{"formula": "Ru4Ge3Si", "sg": "R3, rhombohedral", "case": "-2.25% (0001) biaxial strain, out-of-plane dimension fixed", "xc": "r2SCAN meta-GGA", "strain-induced change in total energy [meV atom⁻¹]": 23.14, "mean in-plane stress (negative in compression) [GPa]": -12.20}
{"formula": "TaNbN2", "sg": "Pmm2, orthorhombic", "case": "biaxially strained by +2% in the (001) plane", "xc": "PET-OMat-S (machine-learned potential)", "strain-induced change in total energy [meV atom⁻¹]": 19.46, "mean in-plane stress (negative in compression) [GPa]": 13.57}
{"formula": "Co4GeSi3", "sg": "R3, rhombohedral", "case": "uniaxial [11-20] strain of +1%", "xc": "r2SCAN meta-GGA", "strain-induced change in total energy [meV atom⁻¹]": 1.001, "longitudinal stress in uniaxial tension (+) or compression (−) [GPa]": 2.960}
{"formula": "anatase titania", "sg": "I4_1/amd, tetragonal", "case": "biaxially strained by -2% in the (110) plane", "xc": "GFN1-xTB (tight binding)", "strain-induced change in total energy [meV atom⁻¹]": 5.755, "mean in-plane stress (negative in compression) [GPa]": -4.635}
{"formula": "Mn2PAs", "sg": "Pmn2_1, orthorhombic", "case": "biaxially strained by -3% in the (001) plane", "xc": "MACE-MPA-0 (machine-learned potential)", "strain-induced change in total energy [meV atom⁻¹]": 17.38, "mean in-plane stress (negative in compression) [GPa]": -7.683}
{"formula": "strontium diiodide (SrI2)", "sg": "Pnma, orthorhombic", "case": "uniaxial [100] strain of +0.75%", "xc": "GGA-PBE", "strain-induced change in total energy [meV atom⁻¹]": 0.108, "longitudinal stress in uniaxial tension (+) or compression (−) [GPa]": 0.119}
{"formula": "In2SSe2", "sg": "P-3m1, trigonal", "case": "biaxially strained by +1% in the (0001) plane", "xc": "PBE+D3(BJ)", "strain-induced change in total energy [meV atom⁻¹]": 1.755, "mean in-plane stress (negative in compression) [GPa]": 1.117}
{"formula": "RbKSn2O3", "sg": "R-3m", "case": "-1% biaxial strain in the (0001) plane", "xc": "GGA-PBEsol", "strain-induced change in total energy [meV atom⁻¹]": 1.759, "mean in-plane stress (negative in compression) [GPa]": -1.108}
{"formula": "Heusler TiFe2Sn", "sg": "Fm-3m", "case": "+0.5% biaxial strain in the (001) plane", "xc": "GGA-PBEsol", "strain-induced change in total energy [meV atom⁻¹]": 0.590, "mean in-plane stress (negative in compression) [GPa]": 1.948}
{"formula": "InAlAsSb", "sg": "R3m", "case": "-2.4% biaxial strain in the (0001) plane", "xc": "GGA-PBE", "strain-induced change in total energy [meV atom⁻¹]": 11.64, "mean in-plane stress (negative in compression) [GPa]": -2.731}
{"formula": "CsRbO", "sg": "F-43m, cubic", "case": "biaxially strained by -1.5% in the (001) plane", "xc": "SevenNet-l3i5 (machine-learned potential)", "strain-induced change in total energy [meV atom⁻¹]": 2.536, "mean in-plane stress (negative in compression) [GPa]": -0.958}
{"formula": "Ni4Si3Ge", "sg": "Pm, monoclinic", "case": "uniaxial [100] strain of +2%", "xc": "GGA-PBE", "strain-induced change in total energy [meV atom⁻¹]": 2.580, "longitudinal stress in uniaxial tension (+) or compression (−) [GPa]": 2.917}
{"formula": "zinc-blende CdTe", "sg": "F-43m", "case": "+1.2% uniaxial strain along [001]", "xc": "AM05", "strain-induced change in total energy [meV atom⁻¹]": 0.340, "longitudinal stress in uniaxial tension (+) or compression (−) [GPa]": 0.311}
{"formula": "Mg5HgSTe2Se3", "sg": "Cm, monoclinic", "case": "biaxially strained by -1.2% in the (100) plane", "xc": "PET-MAD-S 1.6 (machine-learned potential)", "strain-induced change in total energy [meV atom⁻¹]": 1.527, "mean in-plane stress (negative in compression) [GPa]": -0.727}
{"formula": "Ta6CN2", "sg": "C2/m, monoclinic", "case": "biaxially strained by -2.4% in the (001) plane", "xc": "PET-OMat-S (machine-learned potential)", "strain-induced change in total energy [meV atom⁻¹]": 16.86, "mean in-plane stress (negative in compression) [GPa]": -8.811}
{"formula": "In2GaAlSbAs3", "sg": "Pmm2, orthorhombic", "case": "uniaxial [010] strain of +1%", "xc": "GGA-PBEsol", "strain-induced change in total energy [meV atom⁻¹]": 0.594, "longitudinal stress in uniaxial tension (+) or compression (−) [GPa]": 0.784}
{"formula": "Bi5SbSe4Te5", "sg": "Cm, monoclinic", "case": "biaxially strained by -1.2% in the (001) plane", "xc": "SevenNet-l3i5+D3(BJ) (machine-learned potential)", "strain-induced change in total energy [meV atom⁻¹]": 1.468, "mean in-plane stress (negative in compression) [GPa]": -0.640}
{"formula": "WSSe", "case": "sheet, +1.5% biaxial strain in its plane", "xc": "rSCAN", "strain-induced change in total energy [meV atom⁻¹]": 6.835, "mean in-plane stress (σ_xx + σ_yy)/2 (negative in compression) [N/m]": 2.454}
{"formula": "Mg3SeTe2", "sg": "Imm2", "case": "+1.5% uniaxial strain along [100]", "xc": "PET-MAD-S 1.6 (machine-learned potential)", "strain-induced change in total energy [meV atom⁻¹]": 0.754, "longitudinal stress in uniaxial tension (+) or compression (−) [GPa]": 0.526}
{"formula": "CuPt-ordered InGaSb2", "case": "uniaxial [11-20] strain of -1%", "xc": "GGA-PBEsol", "strain-induced change in total energy [meV atom⁻¹]": 0.595, "longitudinal stress in uniaxial tension (+) or compression (−) [GPa]": -0.629}
{"formula": "In4SbP3", "sg": "P-43m, cubic", "case": "biaxially strained by +3% in the (001) plane", "xc": "GFN1-xTB (tight binding)", "strain-induced change in total energy [meV atom⁻¹]": 8.969, "mean in-plane stress (negative in compression) [GPa]": 1.688}
{"formula": "NaMgBO3", "sg": "C2/c, monoclinic", "case": "uniaxial [100] strain of +1%", "xc": "CHGNet 0.3.0 (machine-learned potential)", "strain-induced change in total energy [meV atom⁻¹]": 0.497, "longitudinal stress in uniaxial tension (+) or compression (−) [GPa]": 1.481}
{"formula": "Al3GaAs4", "sg": "P-43m, cubic", "case": "biaxially strained by -1.5% in the (111) plane", "xc": "MACE-MPA-0 (machine-learned potential)", "strain-induced change in total energy [meV atom⁻¹]": 5.416, "mean in-plane stress (negative in compression) [GPa]": -2.503}
{"formula": "SiGe", "sg": "Imm2, orthorhombic", "case": "uniaxial [100] strain of +1.6%, laterally clamped", "xc": "GFN1-xTB (tight binding)", "strain-induced change in total energy [meV atom⁻¹]": 2.407, "longitudinal stress in uniaxial tension (+) or compression (−) [GPa]": 2.038}
{"formula": "NaBiO2", "sg": "R-3m", "case": "+1.5% biaxial strain in the (10-10) plane", "xc": "GGA-PBE", "strain-induced change in total energy [meV atom⁻¹]": 2.397, "mean in-plane stress (negative in compression) [GPa]": 1.827}
{"formula": "Mg3ZnO4", "sg": "Pm-3m, cubic", "case": "biaxially strained by -1% in the (001) plane", "xc": "rigid-ion Morse (force field)", "strain-induced change in total energy [meV atom⁻¹]": 2.015, "mean in-plane stress (negative in compression) [GPa]": -3.530}
{"formula": "Si2GeO6", "sg": "C222, orthorhombic", "case": "uniaxial [100] strain of +1%", "xc": "PBEsol+D3", "strain-induced change in total energy [meV atom⁻¹]": 0.450, "longitudinal stress in uniaxial tension (+) or compression (−) [GPa]": 1.018}
{"formula": "TiTaAl6", "sg": "Cmmm, orthorhombic", "case": "biaxially strained by +1.5% in the (001) plane", "xc": "EAM (force field)", "strain-induced change in total energy [meV atom⁻¹]": 3.145, "mean in-plane stress (negative in compression) [GPa]": 1.903}
{"formula": "gamma-GaSe", "sg": "R3m", "case": "-1.6% biaxial strain in the (0001) plane", "xc": "PBE+D3(BJ)", "strain-induced change in total energy [meV atom⁻¹]": 4.848, "mean in-plane stress (negative in compression) [GPa]": -1.893}
{"formula": "Sr2HfZrO6", "sg": "P2_1/c, monoclinic", "case": "biaxially strained by +0.8% in the (001) plane", "xc": "MACE-MPA-0 (machine-learned potential)", "strain-induced change in total energy [meV atom⁻¹]": 1.613, "mean in-plane stress (negative in compression) [GPa]": 2.262}
{"formula": "MnCoSn2O6", "sg": "R3, rhombohedral", "case": "-3.6% (0001) biaxial strain, out-of-plane dimension fixed", "xc": "MACE-MPA-0 (machine-learned potential)", "strain-induced change in total energy [meV atom⁻¹]": 41.34, "mean in-plane stress (negative in compression) [GPa]": -16.20}
{"formula": "rock-salt manganese monosulfide", "case": "+2.4% (001) biaxial strain, out-of-plane dimension fixed", "xc": "MACE-MPA-0 (machine-learned potential)", "remark": "not the ground state", "strain-induced change in total energy [meV atom⁻¹]": 6.827, "mean in-plane stress (negative in compression) [GPa]": 2.463}